DFT-PBEsol run on Ni2Co2Fe3 (No. 160), (11-20)-oriented surface, 4.9 Å thick film finished: magnetic moment per atom = 1.87 μB per atom
DFT-HSE06 run on Nb6Mo5Mn (Immm), (001) surface, 20.2 Å film finished: density of states within about 0.2 eV of the Fermi energy = 0.611 states/eV per atom
r²SCAN+D3(BJ) run on MoTaSe4 (No. 6) finished: cell volume per atom = 21.1 Å^3/atom
DFT-HSE06 run on Bi2ZnTiLa2O2 (No. 115) finished: calculated bandgap = 0.00 eV
DFT-r2SCAN run on K3V5O14 (P31m), P substituting for O (site 1 of 4), 1 in 28 finished: net μ_spin per cell = 1 μ_B, max. atomic spin moment m_s = 0.491 μ_B
DFT-r2SCAN run on Mn2V6Zr (No. 12) finished: density of states within about 0.4 eV of the Fermi energy = 1.009 states/eV per atom
vdW-DF-C09 run on TiNiSb (F-43m), (110) surface, 8.3 Å film finished: density of states within about 0.2 eV of the Fermi energy = 0.628 states/eV per atom
r²SCAN+SOC run on WGeAs (C2/m), (010) surface, 8.1 Å film finished: WF = 4.84 eV
DFT (LDA) run on NbYN2 (No. 194), (11-20)-oriented surface, 7.9 Å thick film (remark: doubtful: it includes the strain energy of another functional's geometry) finished: surface energy σ = 2.97 J/m²
DFT-HSE06 run on NbSrO3 (No. 140), neutral vacancy on the O sublattice (VO) (6-fold site), 40-atom cell, chemical potentials of the pure elements (remark: doubtful: it includes the strain energy of another functional's geometry) finished: energy of formation = 6.19 eV
r²SCAN-L run on TiPtCu4 (F-43m), Sc substituting for Ti, 1 in 4 finished: density of states within about 0.4 eV of the Fermi energy = 0.505 states/eV per atom
DFT (LDA) run on Cu7Ag3 (No. 123), (1 0 1)-oriented surface, 8.4 Å thick film (remark: doubtful: it includes the strain energy of another functional's geometry) finished: surface energy σ = 1.72 J/m²